With SevenNet-l3i5 (machine-learned potential), we obtain for Cu on the Ni site (Cu_Ni) in TiRuNiAl (space group F-43m) (site fraction 1/8) a ΔE_sub of 0.74 eV.

Calculations on a neutral Rh-on-vanadium antisite (Rh_V) in VRh2Pt (space group Ama2) (supercell of 32 atoms) with vdW-DF3-opt2 yield an electronic density of states near the Fermi level (within about 0.4 eV) of 0.994 states/eV per atom.

Calculations on Sn2ZnO3 (space group Pmn21) with r2SCAN+D3(BJ) yield a formation energy from the elements of -1.29 eV per atom.

Calculations on a (10-11)-oriented surface of WPd4 (space group R-3m) (4.8-Å-thick slab) with WC yield an electronic density of states near the Fermi level (within about 0.2 eV) of 1.246 states/eV per atom.

Calculations on a (110)-oriented surface of PaCl4 (protactinium tetrachloride) (space group I41/amd) (8.8-Å-thick slab) with GGA-PBEsol yield a mean nearest-neighbour (NN) spacing of 2.614 Å, a z_max − z_min of the slab's atomic positions of 8.959 Å and a shortest interatomic distance of 2.488 Å.

With PBEsol+SOC, we obtain for a (001)-oriented surface of Fe5Al6 (space group Immm) (5.9-Å-thick slab) an electron work function of 4.62 eV.

Calculations on a 2D form of YBiO2I2 (space group P4mm) (2-layer slab) with MACE-MPA-0+D3(BJ) (machine-learned potential) yield a cleavage energy of 0.32 J m-2.

With r²SCAN, we obtain for a (10-10)-oriented surface of Sc4AgZn2Al (space group R-3m) (6.8-Å-thick slab) a mean nearest-neighbour (NN) spacing of 2.809 Å, a z_max − z_min of the slab's atomic positions of 5.433 Å and a shortest interatomic distance of 2.702 Å.

With BEEF-vdW, we obtain for a (110)-oriented surface of Y5ScAl4 (space group P4/mmm) (5.0-Å-thick slab) an electron work function of 3.26 eV.

Calculations on the neutral Au vacancy (V_Au) in AuCu2Sn3 (space group P63/mmc) (pure-element reservoirs, 36-atom supercell) with SG4 (remark: doubtful: it includes the strain energy of another functional's geometry) yield a formation enthalpy of 1.09 eV.

Calculations on Ca2Pd5PtAl4 (space group Cmmm) with TPSS yield a theoretical band gap Eg of 0.00 eV.

With r²SCAN, we obtain for ordered MgSe0.8Te0.2 (space group I-4m2) a mean atomic volume of 27.7 Å³ per atom.